Computed values

Compound, Space group, System, Theory, Theoretical E_g [eV]
Sc2AlB3N6, P3m1, keeping the Ga2AlB3N6 lattice, rev-vdW-DF2, 0.0